Within r2SCAN+rVV10 with HSE06 band edges, the Oᵢ defect in paraguanajuatite (Bi₂Se₃) (chemical potentials referenced to the elemental phases) (remark: a lower state may be missing; not checked against measurements) is found to have a formation energy with the Fermi level at midgap of -0.19 eV and a thermodynamically stable charge state at EF = E_VBM + Eg/2 of 0.00 e.